At the r2SCAN+rVV10 level, (2,4-dimethylpentadienyl)(ethylcyclopentadienyl)ruthenium adsorbed on a full inhibitor layer of bis(dimethylamino)dimethylsilane (bound by SiMe2(NMe2)2 + H* → SiC4H12N* + C2H7N; 2.1 per nm²), less one molecule per cell, on amorphous SiO2 film surface with an areal OH density of 4.1/nm² (1.45 nm² surface unit cell) (remark: one patch of a glass that a learned potential made; the reference layer relaxed to a lower form; the slab has a lower form) shows a closest approach of the molecule's H to any surface O atom of 2.44 Å, a vertical distance of the precursor's Ru above the undisturbed layer's highest heavy atom of 0.8 Å and a q_Bader of the adsorbed molecule of 0.01 e.

According to r2SCAN+rVV10, bis(ethylbenzene)molybdenum adsorbed on a full inhibitor layer of (dimethylamino)trimethylsilane (bound by SiMe3(NMe2) + H* → SiC3H9* + C2H7N; 2.7 per nm²), less one molecule per cell, on amorphous Al2O3 with 7.2 OH per nm² (1.11 nm² cell) (remark: crowded by its periodic images; one patch of a glass that a learned potential made; the slab has a lower form) has a closest approach of the molecule's H to any surface O atom of 2.37 Å, a vertical distance of the precursor's Mo above the undisturbed layer's highest heavy atom of 1.5 Å and a q_Bader of the adsorbed molecule of 0.00 e.